Computed values

Compound & Symmetry & Functional & Remark & Cu2SiS3–Cu2SiSe3 mixing energy (Cmc21 endmembers as reference) [meV atom⁻¹] \\
\hline
Cu4Si2Se5S & Cm, #8 & SCAN0 & doubtful: it includes the strain energy of another functional's geometry & 9.764 \\